Simulation summary

With PBEsol (partly with r²SCAN force constants) + T-matrix and Boltzmann transport, we obtain for substitutional As on the Ga site in ZnInGaO4 (IGZO) (space group R3m) (ordered host, 1×10²⁰ defects per cm³ in charge state +2, excluding free-carrier scattering) (remark: the same calculation in r2SCAN missed its lab check on dopants that give free carriers; the defect's scattering is probably a little low; the real, disordered material conducts heat much less well) a κ_L (⊥ c, 300 K) of 22.7 W/m-K and a phonon thermal conductivity parallel to the c-axis at T = 300 K of 17.6 W/m-K.